compound & system & functional & remark & absolute IR intensity A per cell (E-field perpendicular to the surface) [km/mol] \\
\hline
α-cristobalite SiO2(101) with 4.9 single silanols per nm² & band of the O-H stretch of weakly hydrogen-bonded OH bonded to Si (one mode per cell) at the reacting site before the step O-MoCl4* + SiH4 → O-MoHCl3* + SiH3Cl (earlier: MoCl5 binds at O-H and loses Cl as HCl), 1.6 nm² cell & r2SCAN+rVV10 & not checked against measurements & 150 \\
Si(100)-(2×1) with 0.5 ML OH and 0.5 ML H (one of each on every dimer, OH all on one side of the row) & band of the Si-O stretch of O bonded to Mo and Si (mixed with the Mo-O stretch of O bonded to Mo and Si; one mode per cell) at the reacting site after the step O-H* + MoO2Cl2 → O-MoO2Cl* + HCl, A_cell = 1.2 nm² & rev-vdW-DF2 & not checked against measurements; the product may have lower forms & 120 \\